{"formula": "cubic perovskite cesium cadmium fluoride", "sg": "Pm-3m, No. 221", "xc": "PW91", "remark": "doubtful", "hole mass (harmonic mean over directions) [m_e]": 0.950}
{"formula": "InBAl₂As₄", "sg": "Pm, No. 6", "case": "under uniaxial strain of -2.4% in the [100] direction, other dimensions fixed", "xc": "DFT-PBEsol", "hole mass (harmonic mean over directions) [m_e]": 0.181}
{"formula": "h-boron nitride", "case": "under biaxial strain of +3% in the (0001) plane, other dimensions fixed", "xc": "DFT (LDA)", "remark": "doubtful", "hole mass (harmonic mean over directions) [m_e]": 0.925}
{"formula": "In₂Sc₂GaN₅", "sg": "R3m, No. 160", "xc": "revPBE", "remark": "doubtful", "hole mass (harmonic mean over directions) [m_e]": 0.698}